Computed values

We ran r²SCAN+rVV10 on UScRb2Se4 (P2/m, No. 10) and found that its magnetisation is 0.15 T and its spin polarisation at Fermi level is 99 %. We ran r²SCAN on Ni12VSb3 (P4/mmm, No. 123) and found that its magnetisation is 0.092 T and its spin polarisation at Fermi level is 2 %. When Ir5V4Mg (P4/mmm, No. 123) is calculated with r²SCAN, the magnetisation is 0.14 T and the spin polarisation at Fermi level is 7 %. When AlCoMg30O32 (P4/mmm, No. 123) is calculated with r²SCAN+U, the magnetisation is 0.039 T. We ran r²SCAN on Ni6Fe2W (C2/m, No. 12) and found that its magnetisation is 0.82 T and its spin polarisation at Fermi level is -41 %. When Cr3Ca5O12Cl (P6_3, No. 173) is calculated with r²SCAN+U, the magnetisation is 0.039 T. We ran r²SCAN on KHgS2O8 (P-3, No. 147) and found that its magnetisation is 0.067 T and its spin polarisation at Fermi level is -100 %. We ran r²SCAN+U on KFeTeO6 (P312) and found that its magnetisation is 0.26 T. When NiFe7 (I4/mmm, No. 139) is calculated with r²SCAN, the magnetisation is 2.48 T and the spin polarisation at Fermi level is -32 %. We ran r²SCAN on Ga2Rh3Co (P4/mmm, No. 123) and found that its magnetisation is 0.44 T and its spin polarisation at Fermi level is -69 %. We ran r²SCAN on Na2AgPdF6 (P1) and found that its magnetisation is 0.082 T. We ran r²SCAN+U on UAg2NaCl8 (P-1, No. 2) and found that its magnetisation is 0.034 T.